When Al6AsN5 (P31m) is calculated with PET-OMat-S+D3(BJ) (machine-learned potential), the orientation-averaged phonon thermal conductivity at 300 K is 39.86 W/mK, the lattice contribution to the thermal conductivity normal to the c axis at 300 K is 37.25 W/mK, the lattice thermal conductivity parallel to c (300 K) is 45.09 W/mK and the mean κ_lat of the monoisotopic crystal at T = 300 K is 39.88 W/mK.